| Compound | System | Method | Remark | Result |
|---|---|---|---|---|
| gaseous [Cu(OiPr)]2 | - | ωB97M-V//PBE0-D3(BJ) | - | ground-state spin multiplicity (2S+1) 1 |
| H-terminated Si(111) except at the reaction site | reaction H2O(g) → OH* + H* (dissociative adsorption) at two neighbouring top atoms (bare Si and bare Si), A = 1.15 nm² per surface cell | r2SCAN+rVV10 | - | ZPE correction to the activation barrier, relative to the adsorbed state -0.12 eV; ZPE correction to the transition state energy, referenced to the separated reactants -0.04 eV; ZPE correction to the adsorption energy of the unreacted adsorbed state 0.08 eV; zero-point vibrational energy (ZPVE) correction to the reaction energy of the product relative to the separated reactants 0.01 eV |
| electron-induced dipolar dissociation of gaseous ZnHI into H⁻ and ZnI⁺ | - | r2SCAN-D4//ωB97X-D3(BJ) | not checked against measurements | Eth (thermochemical, 0 K) 11.01 eV |
| polar orthorhombic (Pca21) ZrO2 with Sc on 18.8% of the cation sites and compensating vacancies on 4.69% of the O sites | stress-free, one quasi-random Zr26Sc6O61 cell | HSE06 hybrid DFT | not checked against measurements; the polar phase is strongly distorted; a more distorted form of the stress-free polar phase is lower | average ion-clamped dielectric constant ε∞ 4.53 |
| initially bare α-quartz SiO2(0001), closed by siloxane bridges, after adsorbing 1.4 HCl per nm² | removal of one surface atom as H2O(g), 1.44 nm² cell | HSE06//r2SCAN+rVV10 | not checked against measurements; a rebuilt layer, which a real surface needn't reach; an upper bound | removal energy at the easiest site found, with any ligands taken from the surface 4.94 eV |
| the gas-phase ligand exchange RhF6 + Al(CH3)3 → Rh(CH3)F5 + Al(CH3)2F | - | r2SCAN-D4//ωB97X-D3(BJ) | not checked against measurements; a species has a lower, rearranged form; a species is a high-lying quartet, not what would really form | H(products) − H(reactants) at 298 K -228.8 kJ mol⁻¹ |
| surface step HI* + O* → OH* + I* over Si-terminated NbSi2(10-12) | - | r2SCAN+rVV10//rev-vdW-DF2 | not checked against measurements; the surface itself rearranges | ΔE of reaction with adsorbates at infinite separation -1.32 eV |
| bare Ru(0001) | reaction Ru(dmbd)(CO)3 → Ru(dmbd)(CO)2* + CO* (Ru(dmbd)(CO)3 = tricarbonyl(2,3-dimethylbutadiene)ruthenium) at a full inhibitor layer of ethanol (bound by EtOH → C2H5O* + ½ H2; 5.7 per nm²), 1.57 nm² cell | r2SCAN+rVV10 | not checked against measurements; from a constrained structure, not a true saddle; the inhibitors move aside, over an unknown barrier; the top may be a constrained point on the way into the layer | apparent barrier (transition state vs. separated reactants) 0.73 eV |